{"formula": "V7Rh", "sg": "Im-3m", "xc": "TASK", "density of states within about 0.4 eV of the Fermi level [states/eV per atom]": 1.140}
{"formula": "MnRuIrGe", "sg": "F-43m", "xc": "DFT-PBEsol", "elastic Debye temperature [K]": 387.9}